diffusion of Sc along the (11-21)[1-100] symmetric tilt GB in hcp Ru / r2SCAN (remark: this method missed its lab check) / relative energy of substitutional Sc, referenced to the most stable Sc state there 0.00 eV / energy of the Sc_Ru–V_Ru pair relative to the most stable Sc state there 1.35 eV